Simulation summary

[PBEsol+DMFT] RbCrSnSe4 (Pm), neutral Se vacancy (site 1 of 4), 28-atom cell: largest lasting magnetic moment of any d shell in the paramagnetic regime = 3.897 μ_B, maximum instantaneous local moment of a d shell = 4.018 μ_B
[PBEsol+DMFT] Co2Ni3Pt (#166), (0001) face, 12.4-Å-thick slab: largest lasting magnetic moment of any d shell in the paramagnetic regime = 1.445 μ_B, maximum instantaneous local moment of a d shell = 1.826 μ_B, quasiparticle mass enhancement 1/Z = 3.042
[PBEsol+DMFT] hexagonal BaFeO3: largest lasting magnetic moment of any d shell in the paramagnetic regime = 4.504 μ_B, maximum instantaneous local moment of a d shell = 4.558 μ_B
[PBEsol+DMFT] GaMn2Zn (#123): largest lasting magnetic moment of any d shell in the paramagnetic regime = 2.985 μ_B, maximum instantaneous local moment of a d shell = 3.263 μ_B
[PBEsol+DMFT] FeOBr (P2/c), neutral Br interstitial, 24-atom cell: largest lasting magnetic moment of any d shell in the paramagnetic regime = 4.754 μ_B, maximum instantaneous local moment of a d shell = 4.777 μ_B
[PBEsol+DMFT] Ni5O8 (#12), (100) face, 9.0-Å-thick slab (remark: not the ground state): largest lasting magnetic moment of any d shell in the paramagnetic regime = 1.836 μ_B, maximum instantaneous local moment of a d shell = 1.919 μ_B
[PBEsol+DMFT] SnTiV2 (#131), Nb-on-Ti substitution, x_Nb = 25%: largest lasting magnetic moment of any d shell in the paramagnetic regime = 0.589 μ_B, maximum instantaneous local moment of a d shell = 2.022 μ_B
[PBEsol+DMFT] Al6CoRu5 (#65): largest lasting magnetic moment of any d shell in the paramagnetic regime = 0.211 μ_B, maximum instantaneous local moment of a d shell = 1.399 μ_B, quasiparticle mass enhancement 1/Z = 1.243
[PBEsol+DMFT] CoCu2Pt (#99): largest lasting magnetic moment of any d shell in the paramagnetic regime = 1.366 μ_B, maximum instantaneous local moment of a d shell = 1.772 μ_B, quasiparticle mass enhancement 1/Z = 3.845
[PBEsol+DMFT] Ba2O6RuTi (#225): largest lasting magnetic moment of any d shell in the paramagnetic regime = 1.584 μ_B, maximum instantaneous local moment of a d shell = 2.008 μ_B
[PBEsol+DMFT] MnNNi2Pt (#123): largest lasting magnetic moment of any d shell in the paramagnetic regime = 3.512 μ_B, maximum instantaneous local moment of a d shell = 3.689 μ_B
[PBEsol+DMFT] FeS6Ta2 (#12), neutral Ta vacancy defect, supercell size: 27 atoms: largest lasting magnetic moment of any d shell in the paramagnetic regime = 2.121 μ_B, maximum instantaneous local moment of a d shell = 2.439 μ_B
[PBEsol+DMFT] 15R-silicon carbide (#160), Ru-on-Si substitution (site 2 of 5), 1 out of 20: largest lasting magnetic moment of any d shell in the paramagnetic regime = 0.000 μ_B, maximum instantaneous local moment of a d shell = 1.396 μ_B
[PBEsol+DMFT] Fe2Co3, (0001) film, about 10 Å thick ({111} on the underlying cubic axes), with Ru for the outermost Fe: largest lasting magnetic moment of any d shell in the paramagnetic regime = 0.520 μ_B, maximum instantaneous local moment of a d shell = 1.590 μ_B, quasiparticle mass enhancement 1/Z = 1.671
[PBEsol+DMFT] Ta4Co3Ir3Al6 (Fmm2): largest lasting magnetic moment of any d shell in the paramagnetic regime = 0.471 μ_B, maximum instantaneous local moment of a d shell = 1.516 μ_B, quasiparticle mass enhancement 1/Z = 1.268
[PBEsol+DMFT] MnPdSi2Y, slab cut parallel to the (100) plane, thickness ≈ 8 Å, Fe substituted for the outermost Mn: largest lasting magnetic moment of any d shell in the paramagnetic regime = 2.283 μ_B, maximum instantaneous local moment of a d shell = 2.823 μ_B